Formula, Space group, Functional, Remark, Magnetic moment [μB per atom]
BaHfSe2, P63/mmc, r2SCAN+rVV10, the magnetic order is undecided, 0.09
Hf2Be17, R-3m, r2SCAN, -, 0.00
KMg4P3, R-3m, r2SCAN, -, 0.00
Ca2Co3O8, P2/c, r2SCAN+U, -, 0.00
Sc5Ge4, P41212, r2SCAN, -, 0.00
La2Zn2SbAsO2, P4mm, HSE06, -, 0.00
NiIr2, Immm, r2SCAN, -, 0.00
Y2HfRu, Pnma, SCAN, -, 0.00
CuInZrS3, Pnma, r2SCAN, -, 0.00
Al3SbTe2Se, Pc, r2SCAN+rVV10, -, 0.00
Ba3SnTe5, P63, r2SCAN+rVV10, the magnetic order is undecided, 0.05
Y3Ge4Br, Pmmn, r2SCAN+rVV10, the magnetic order is undecided, 0.03
CaAlCrO4, Pnma, r2SCAN, -, 0.00
AcPdTl, P63/mmc, r2SCAN, -, 0.00
KMoO3, Pm-3m, r2SCAN+rVV10, the magnetic order is undecided, 0.03
Cs3YF6, Ia-3, r2SCAN+rVV10, -, 0.00
Mo2N3, P-3m1, r2SCAN+rVV10, -, 0.00
CuBe2AlSe4, I-4, HSE06, -, 0.00
RbBa2Sr2Ca2H5S4, Ccce, r2SCAN, -, 0.00
ZnGe2Te, P-3m1, r2SCAN, -, 0.00
Li2ZnZr2N4, P3m1, HSE06, -, 0.00
Bi16Ti14RuWO56, C2, r2SCAN, -, 0.00
HoNi5Si3, Pnma, r2SCAN, 4f moments left out, 0.00
CdGaAlSe4, I-4, r2SCAN+rVV10, -, 0.00
MgCdBe2S4, Pc, r2SCAN+rVV10, -, 0.00
MgGaS2Cl, P321, r2SCAN+rVV10, -, 0.00
BaMgPF, P4/nmm, HSE06, -, 0.00
KZr3O2N2, R-3m, r2SCAN, -, 0.00
Ni26Bi15S16, Pm, r2SCAN+rVV10, the magnetic order is undecided, 0.00
Hg3Sc7N6, P-3m1, r2SCAN, -, 0.00
RaCu9Al4, I4/mcm, r2SCAN, -, 0.00
CuAu-ordered CuInSe2, -, r2SCAN+rVV10, -, 0.00